Task: estimate the DFT (PBE) result for Sr2HfTiO6 (space group Amm2).
Answer: incompressibility 129 GPa

Q: What does PET-OMAD-S (machine-learned potential) give for CdSiN2 (space group P3m1)?
A: The incompressibility is 155 GPa.

Task: estimate the SevenNet-l3i5 (machine-learned potential) result for Pd4GeSi3 (space group Pm).
Answer: incompressibility 146 GPa

Q: What does PET-OMat-S (machine-learned potential) give for Fe5W3 (space group Im-3m)?
A: The incompressibility is 213 GPa.

Q: What does PET-MAD-S 1.6 (machine-learned potential) give for ordered Ga0.4Al0.6Sb0.4As0.6 (space group R3m)?
A: The incompressibility is 59 GPa.

Q: What does Stillinger-Weber (force field) give for ordered HgS0.4Se0.4Te0.2 (space group R3m)?
A: The incompressibility is 54 GPa.

Q: What does EAM (force field) give for Ni3Pd (space group Pmm2)?
A: The incompressibility is 144 GPa.

Task: estimate the PET-OMat-S (machine-learned potential) result for Fe2CoGa (space group P4/mmm).
Answer: incompressibility 144 GPa

Task: estimate the PBE+D4 result for KF (space group Fm-3m).
Answer: incompressibility 31 GPa
In experiments on it, the bulk modulus is 31.8 GPa (cubic, single crystal, 295 K, derived from single-crystal elastic constants).

Task: estimate the DFT (PBE) result for CsTe2O6 (space group R-3m).
Answer: incompressibility 100 GPa

Task: estimate the PET-OMat-S (machine-learned potential) result for ordered Ba0.5Ca0.5Si2 (space group P-3m1).
Answer: incompressibility 53 GPa

Q: What does DFT (PBEsol) give for In5GaN6 (space group P3m1)?
A: The incompressibility is 141 GPa.